Computed values

r²SCAN+SOC gives KYP2O7 in Cmcm a valence spin splitting of 0.00 meV, a valence spin splitting coefficient α of 0.00 eV Å, a conduction spin splitting of 0.00 meV and a conduction spin splitting coefficient α of 0.00 eV Å.

r²SCAN+SOC gives CuAs$_3$O$_8$ in C2/m a valence spin splitting of 0.00 meV, a valence spin splitting coefficient α of 0.00 eV Å, a conduction spin splitting of 0.00 meV and a conduction spin splitting coefficient α of 0.00 eV Å.

r²SCAN+SOC gives Sr5Sb2OS in P4/mmm a valence spin splitting of 0.00 meV, a valence spin splitting coefficient α of 0.00 eV Å, a conduction spin splitting of 0.00 meV and a conduction spin splitting coefficient α of 0.00 eV Å.

r²SCAN+SOC gives Pd$_2$La$_2$O$_5$ in P4$_2$/m a valence spin splitting of 0.00 meV, a valence spin splitting coefficient α of 0.00 eV Å, a conduction spin splitting of 0.00 meV and a conduction spin splitting coefficient α of 0.00 eV Å.

r²SCAN+SOC gives HfK$_2$Te$_3$O$_{12}$ in R$\bar{3}$m a valence spin splitting of 0.00 meV, a valence spin splitting coefficient α of 0.00 eV Å, a conduction spin splitting of 0.00 meV and a conduction spin splitting coefficient α of 0.00 eV Å.

r²SCAN+SOC gives Re$_2$AgRbO$_8$ in C2/m a valence spin splitting of 0.00 meV, a valence spin splitting coefficient α of 0.00 eV Å, a conduction spin splitting of 0.00 meV and a conduction spin splitting coefficient α of 0.00 eV Å.

r²SCAN+SOC predicts that 2H-gallium antimonide has a valence spin splitting of 0.00 meV, a conduction spin splitting of 7 meV and a conduction spin splitting coefficient α of 0.59 eV Å.

r²SCAN+SOC gives Ga$_2$BaBr$_6$ in R3 a valence spin splitting of 11 meV and a conduction spin splitting of 0.00 meV.

r²SCAN+SOC gives OsRuSb$_4$ in P2/m a valence spin splitting of 0.00 meV, a valence spin splitting coefficient α of 0.00 eV Å, a conduction spin splitting of 0.00 meV and a conduction spin splitting coefficient α of 0.00 eV Å.

r²SCAN+SOC predicts that indium fluoride in R$\bar{3}$c has a valence spin splitting of 0.00 meV, a valence spin splitting coefficient α of 0.00 eV Å, a conduction spin splitting of 0.00 meV and a conduction spin splitting coefficient α of 0.00 eV Å.

r²SCAN+SOC predicts that HgCs$_2$SiTe$_4$ in I$\bar{4}$2m has a valence spin splitting of 0.00 meV, a conduction spin splitting of 0.00 meV and a conduction spin splitting coefficient α of 0.10 eV Å.

r²SCAN+SOC predicts that Sn$_2$Cs$_3$Br$_7$ in I4/mmm has a valence spin splitting of 0.00 meV, a valence spin splitting coefficient α of 0.00 eV Å, a conduction spin splitting of 0.00 meV and a conduction spin splitting coefficient α of 0.00 eV Å.

r²SCAN+SOC predicts that yttrium oxyfluoride in Fddd has a valence spin splitting of 0.00 meV, a valence spin splitting coefficient α of 0.00 eV Å, a conduction spin splitting of 0.00 meV and a conduction spin splitting coefficient α of 0.00 eV Å.

r²SCAN+SOC gives C10H16N2O8Pd in P1 a valence spin splitting of 16 meV, a valence spin splitting coefficient α of 0.09 eV Å and a conduction spin splitting of 2 meV.

r²SCAN+SOC predicts that VAg$_3$SeS$_3$ in R3m has a valence spin splitting of 4 meV and a conduction spin splitting of 0.00 meV.

r²SCAN+SOC predicts that C12H14AgN7O3 in C2/c has a valence spin splitting of 0.00 meV, a valence spin splitting coefficient α of 0.00 eV Å, a conduction spin splitting of 0.00 meV and a conduction spin splitting coefficient α of 0.00 eV Å.